DFT results

* rock salt MgO, O-site P (P_{O}), in its lowest form at each charge: hybrid DFT (HSE06) (remark: not checked against measurements) Ω_rel at q = 0 20.7 Å³
* PtAl2 in Fm-3m, V_Al–C complex, C next to 4 Al and 1 Pt, host Pt displaced off the lattice sites: DFT (r2SCAN) (remark: rough, from a coarse k-mesh) relaxation volume -10.4 Å³